{"compound": "diamond cubic Si", "space_group": "Fd-3m", "system": "interstitial Y, net spin 2 μB at charge +1 and 3 μB at charge 0", "method": "r2SCAN", "remark": "the spin is unsure; such barriers missed their lab check, and real ones can be far lower", "Marcus barrier for conduction-band electron capture by the +1 charge state [eV]": 0.07, "Marcus barrier for hole capture in charge state 0 [eV]": 1.76}